Computed values

Si3GeSn2 (Imm2) | HSE | theoretical band gap 0.43 eV
C2I4S2 (P21/c) | GW (G0W0 from PBEsol) | theoretical band gap 2.43 eV